monoclinic FrSeO₂F (P2₁/m) | PET-MAD-S 1.6 (machine-learned potential) (remark: doubtful: it relaxed to a cell whose proportions differ from the given one's by over 8%) | lowest zone-center optical phonon frequency (negative if imaginary): 25.07 1/cm
Zr4GaSi (P4/mcc) | SevenNet-0 (machine-learned potential) | lowest zone-center optical phonon frequency (negative if imaginary): 87.70 1/cm
rhombohedral Y₂Ni₂Se (R3̄m) | PET-OMat-S (machine-learned potential) | lowest zone-center optical phonon frequency (negative if imaginary): 92.33 1/cm
tetragonal ZrRhCuSi₂ (I4̄m2) | PBEsol | lowest zone-center optical phonon frequency (negative if imaginary): 116.6 1/cm
monoclinic Pb₃CdSSe₃ (Cm) | SevenNet-0 (machine-learned potential) | lowest zone-center optical phonon frequency (negative if imaginary): 16.60 1/cm
orthorhombic SrPb₂F₆ (Immm) | SevenNet-l3i5+D3(BJ) (machine-learned potential) | lowest zone-center optical phonon frequency (negative if imaginary): 55.54 1/cm
hexagonal Nb₂Cu₃Al (P6₃/mmc) | PET-OMat-S (machine-learned potential) | lowest zone-center optical phonon frequency (negative if imaginary): 102.3 1/cm
rhombohedral ordered Cd₀.₆Zn₀.₄S₀.₄Se₀.₆ (R3m) | PET-MAD-S 1.6 (machine-learned potential) | lowest zone-center optical phonon frequency (negative if imaginary): 26.85 1/cm
Pd3Sb2 (Ibam) | PBEsol | lowest zone-center optical phonon frequency (negative if imaginary): 63.35 1/cm
WCo2Al (P4/mmm) | EAM (force field) | lowest zone-center optical phonon frequency (negative if imaginary): 158.8 1/cm
tetragonal CaMnRuGe₂ (I4̄m2) | PET-OMat-S (machine-learned potential) | lowest zone-center optical phonon frequency (negative if imaginary): 104.2 1/cm
TaNb2 (Cmmm) | PBEsol | lowest zone-center optical phonon frequency (negative if imaginary): 98.04 1/cm
orthorhombic TiV₂C₂ (Immm) | MACE-MPA-0 (machine-learned potential) | lowest zone-center optical phonon frequency (negative if imaginary): 162.7 1/cm
tetragonal Pt₂AuGa₂ (P4/mbm) | PET-MAD-S 1.6 (machine-learned potential) | lowest zone-center optical phonon frequency (negative if imaginary): 20.98 1/cm
tetragonal V₈Sn (I4/mmm) | PET-OMat-S (machine-learned potential) | lowest zone-center optical phonon frequency (negative if imaginary): 103.2 1/cm
monoclinic CsNaZnS₂ (C2/c) | PBEsol | lowest zone-center optical phonon frequency (negative if imaginary): 29.87 1/cm
trigonal P₂WO₈ (P3̄m1) | rVV10 | lowest zone-center optical phonon frequency (negative if imaginary): 45.86 1/cm
Au3CuGa2 (Pmmn) | PET-MAD-S 1.6 (machine-learned potential) | lowest zone-center optical phonon frequency (negative if imaginary): 34.89 1/cm
tetragonal Ti₂MoCu (P4/mmm) | PBEsol | lowest zone-center optical phonon frequency (negative if imaginary): 135.9 1/cm
Ca2In2Bi3 (C2/m) | PET-OMAD-S (machine-learned potential) (remark: doubtful: it relaxed to a cell whose proportions differ from the given one's by over 8%) | lowest zone-center optical phonon frequency (negative if imaginary): 37.50 1/cm
rhombohedral ordered Ta₀.₅Nb₀.₅C (R3m) | PET-OMAD-S (machine-learned potential) | lowest zone-center optical phonon frequency (negative if imaginary): 161.9 1/cm
orthorhombic AgSnCrSe₃ (Cmcm) | PET-OMat-S (machine-learned potential) | lowest zone-center optical phonon frequency (negative if imaginary): 27.78 1/cm
tetragonal Ta₄Pt (I4/m) | PBEsol | lowest zone-center optical phonon frequency (negative if imaginary): 100.7 1/cm
tetragonal Hf₂Rh₂In (P4/mbm) | PET-MAD-S 1.6 (machine-learned potential) | lowest zone-center optical phonon frequency (negative if imaginary): 54.38 1/cm
Rh4InSn6 (I-42m) | PBEsol | lowest zone-center optical phonon frequency (negative if imaginary): 30.44 1/cm
Ba2Pt2Al (R-3m) | SevenNet-0 (machine-learned potential) | lowest zone-center optical phonon frequency (negative if imaginary): 43.65 1/cm
rhombohedral RhNiCu₂ (R3̄m) | PBEsol | lowest zone-center optical phonon frequency (negative if imaginary): 85.33 1/cm
SrLaAgIn (F-43m) | PBEsol | lowest zone-center optical phonon frequency (negative if imaginary): 56.72 1/cm
LuCuO3 (Pnma) | MACE-MPA-0 (machine-learned potential) | lowest zone-center optical phonon frequency (negative if imaginary): 62.20 1/cm
trigonal ordered Cd₀.₂₅Hg₀.₅Zn₀.₂₅S (P3m1) | Stillinger-Weber (force field) | lowest zone-center optical phonon frequency (negative if imaginary): 43.99 1/cm
Ca2PdIn (P4/mmm) | PBEsol | lowest zone-center optical phonon frequency (negative if imaginary): 69.56 1/cm
tetragonal Nb₅W₂ (I4/mmm) | PET-OMat-S (machine-learned potential) | lowest zone-center optical phonon frequency (negative if imaginary): 49.97 1/cm